First-principles data

With r²SCAN+rVV10, we obtain for antipolar orthorhombic (Pbca) HfO2 with N on 1.56% of the anion sites and H on 1.56% of the anion sites (no applied stress or strain, modeled with a Hf32O62NH cell) an effective coordination number around Hf of 6.9, a mean bond distance of Hf to its bonded neighbours of 2.134 Å, an effective coordination number around O of 3.5, a mean bond distance of O to its bonded neighbours of 2.132 Å, an effective coordination number around N of 4.0 and a mean bond distance of N to its bonded neighbours of 2.122 Å.
With r²SCAN+rVV10, we obtain for non-polar orthorhombic (Pbcn) HfO2 with N on 3.12% of the anion sites and H on 3.12% of the anion sites (no applied stress or strain, modeled with a Hf32O60N2H2 cell) an effective coordination number around Hf of 5.8, a mean bond distance of Hf to its bonded neighbours of 2.081 Å, an effective coordination number around O of 2.9, a mean bond distance of O to its bonded neighbours of 2.080 Å, an effective coordination number around H of 2.9 and a mean bond distance of H to its bonded neighbours of 2.205 Å.